First-principles data

crystal  space group  case  functional  remark  result
MnBeZn2O4  I-42m  -  SevenNet-l3i5 (machine-learned potential)  -  lowest optical phonon at the zone centre (negative if imaginary) 144.4 cm⁻¹
InGa6Sb5As2  R3m  -  PET-MAD-S 1.6 (machine-learned potential)  -  lowest optical phonon at the zone centre (negative if imaginary) 26.90 cm⁻¹
V2Al  Cmcm  at 3 GPa  r²SCAN  -  lowest optical phonon at the zone centre (negative if imaginary) 167.6 cm⁻¹
MgBeZn4Se6  P3m1  -  PET-OMat-S (machine-learned potential)  -  lowest optical phonon at the zone centre (negative if imaginary) 31.17 cm⁻¹; mean lattice thermal conductivity at 300 K 9.110 W/(m K); lattice thermal conductivity across the c axis at 300 K 9.706 W/(m K); lattice thermal conductivity along the c axis at 300 K 7.917 W/(m K); mean lattice thermal conductivity at 300 K with a single isotope of each element 9.462 W/(m K)
TaW4  R-3m  +2% biaxial strain in the (11-20) plane  HSE06  -  lowest optical phonon at the zone centre (negative if imaginary) 160.4 cm⁻¹
Y2NiZnSi2  Pmm2  at 2.5 GPa  PET-OMat-S (machine-learned potential)  -  lowest optical phonon at the zone centre (negative if imaginary) 114.4 cm⁻¹
Pd5AgSe  P4/mmm  -  HSE06  -  lowest optical phonon at the zone centre (negative if imaginary) 82.45 cm⁻¹
Zr2Sn  P63/mmc  -  PET-OMat-S (machine-learned potential)  -  lowest optical phonon at the zone centre (negative if imaginary) 37.30 cm⁻¹
Mg4Bi2O  I4/mmm  -  r²SCAN  -  lowest optical phonon at the zone centre (negative if imaginary) 65.55 cm⁻¹
SrMgAu2Ga2  P-3m1  -  HSE06  -  lowest optical phonon at the zone centre (negative if imaginary) 56.43 cm⁻¹
CsLiMnTe2  I-4m2  +1.6% biaxial strain in the (001) plane  HSE06  not the ground state  lowest optical phonon at the zone centre (negative if imaginary) 42.48 cm⁻¹
Y3AsTe2  P-3m1  -0.75% biaxial strain in the (0001) plane  r²SCAN  -  lowest optical phonon at the zone centre (negative if imaginary) 81.95 cm⁻¹
ordered Zn2Se0.5S0.5Po  I-4  -  PBEsol  -  lowest optical phonon at the zone centre (negative if imaginary) 48.28 cm⁻¹
MnCo3Ga4  P4/mmm  +2% uniaxial strain along [001]  PET-OMat-S (machine-learned potential)  doubtful: it relaxed to a cell whose proportions differ from the given one's by over 8%  lowest optical phonon at the zone centre (negative if imaginary) 77.72 cm⁻¹
ZrTaGaC  P-3m1  -  r²SCAN  -  lowest optical phonon at the zone centre (negative if imaginary) 66.73 cm⁻¹
delta′-NbN  P63/mmc  -1.5% uniaxial strain along [1-100]  r²SCAN  -  lowest optical phonon at the zone centre (negative if imaginary) 175.4 cm⁻¹
ordered Ta1.5Nb0.5W  P4/mmm  -  HSE06  -  lowest optical phonon at the zone centre (negative if imaginary) 53.73 cm⁻¹
B20 NiSi  -  -  LDA  -  lowest optical phonon at the zone centre (negative if imaginary) 116.6 cm⁻¹
ordered Hg0.125Zn0.875S0.5Se0.5  P3m1  -  Stillinger-Weber (force field)  -  lowest optical phonon at the zone centre (negative if imaginary) 27.65 cm⁻¹
Rb2PdO2  Immm  -  PBEsol  -  lowest optical phonon at the zone centre (negative if imaginary) 64.89 cm⁻¹; mean electronic relative permittivity 4.638; mean lattice thermal conductivity at 300 K 4.926 W/(m K); mean lattice thermal conductivity at 300 K with a single isotope of each element 4.997 W/(m K); long-wavelength refractive index (mean over directions) 2.154
ZrSn2S2Se4  P3m1  -  rVV10  -  lowest optical phonon at the zone centre (negative if imaginary) 19.91 cm⁻¹
Ba3In2O6  I4/mmm  +3% shear strain between [110] and [001]  PBEsol  -  lowest optical phonon at the zone centre (negative if imaginary) 55.75 cm⁻¹
ZnS  P3m1  +1% biaxial strain in the (10-10) plane  PET-MAD-S 1.6 (machine-learned potential)  -  lowest optical phonon at the zone centre (negative if imaginary) 27.06 cm⁻¹
MoSTe  Cm  -3% uniaxial strain along [010]  r²SCAN+D3(BJ)  -  lowest optical phonon at the zone centre (negative if imaginary) 81.40 cm⁻¹